Computed values

α-quartz SiO2 [P3221], Ga migration by the interstitial mechanism, path: the lowest for long-range travel along one line, charge +1 by PBEsol (remark: not checked against measurements) → lowest principal value of the elastic dipole difference, saddle point minus orientation-averaged ground state (positive = expansive) -3.6 eV, intermediate principal value of the saddle-point elastic dipole tensor relative to the orientation-averaged ground state (positive = expansive) 0.5 eV, ΔP_max, largest principal elastic dipole of the transition state after subtracting the orientation-averaged ground-state dipole (positive for dilatation of the crystal) 3.5 eV